First-principles data

Compound, Symmetry, Method, Energy of mixing from Rh2Co3 and Pd2Co3 in the I4/mmm structure [meV/atom], Poisson's ratio (Hill average), Longitudinal speed of sound in a polycrystal [km/s], Transverse speed of sound in a polycrystal [km/s], Elastic Debye temperature [K]
orthorhombic Co₆Pd₃Rh, Amm2, PBEsol, 18.32, 0.307, 5.814, 3.066, 444.1